Crystal & System & Method & Remark & Result \\
\hline
clean wz-ZnO(10$\bar{1}$0) surface & ordered monolayer of the alcohol C18H38O (R-OH → RO* + H*, R = octadecyl, H* on a surface anion), molecular coverage 3.98 nm⁻², 2 per periodic cell & r2SCAN+rVV10 on rev-vdW-DF2 geometries & not checked against measurements; protons moved, so the layer isn't quite the equation's product & energy of reaction per attached molecule starting from the unfunctionalised substrate and the gas (negative if downhill) -2.95 eV \\
pristine α-Al$_2$O$_3$(0001) & ordered monolayer of the phosphonic acid C7H9O3P (R-PO(OH)2 → RPO3H* + H*, R = benzyl, H* on a surface anion), molecular coverage 2.56 nm⁻², 1 per periodic cell & r2SCAN+rVV10 on rev-vdW-DF2 geometries & not checked against measurements; protons moved, so the layer isn't quite the equation's product; includes a rearrangement of the surface & energy of reaction per attached molecule starting from the unfunctionalised substrate and the gas (negative if downhill) -5.01 eV \\
bare Ag(111) & ordered monolayer of the phosphonic acid C12H11O3P (R-PO(OH)2 → RPO3H* + ½ H2, R = biphenyl-4-yl), 3.47 molecules per nm², 1 per cell & BEEF-vdW on rev-vdW-DF2 geometries & not checked against measurements & energy of reaction per attached molecule starting from the unfunctionalised substrate and the gas (negative if downhill) -1.17 eV; WF of the uncoated surface 4.68 eV \\
pristine (10$\bar{1}$0) face of AlN & ordered monolayer of the phosphonic acid C12H24F3O3P (R-PO(OH)2 → RPO3H* + H*, R = 12,12,12-trifluorododecyl, H* on a surface anion), molecular coverage 2.59 nm⁻², 2 per periodic cell & rev-vdW-DF2 & not checked against measurements; protons moved, so the layer isn't quite the equation's product & energy of reaction per attached molecule starting from the unfunctionalised substrate and the gas (negative if downhill) -7.26 eV; reaction energy per unit area relative to the uncoated surface and gas-phase molecules (negative = favorable) -18.8 eV/nm² \\
clean Ir(111) & ordered monolayer of the phosphonic acid C7H9O3P (R-PO(OH)2 → RPO3H* + ½ H2, R = benzyl), molecular coverage 3.93 nm⁻², 2 per periodic cell & optB88-vdW on rev-vdW-DF2 geometries & not checked against measurements; a thicker slab probably binds a little more strongly & energy of reaction per attached molecule starting from the unfunctionalised substrate and the gas (negative if downhill) -1.89 eV \\